When a surface Mo atom (bonded to 2 H and 10 Mo, and to Si of the adsorbate; 0.1 Å above the adsorbate-free surface's top heavy atom; one of 2 alike) beside reacted SiH4 (split into SiH (on Mo) and 3 × H (on Mo)) on clean Mo(110) (θ = 0.89 nm⁻²) is calculated with r2SCAN+rVV10 (remark: other products may be lower), the smallest bonded Mo–H distance is 1.92 Å, the Mo-H bond length (max) is 1.98 Å, the minimum Mo–Mo bond length is 2.71 Å, the length of the longest molybdenum–molybdenum bond is 3.32 Å and the interatomic distance of the Mo-Si bond (substrate to adsorbate) is 2.49 Å.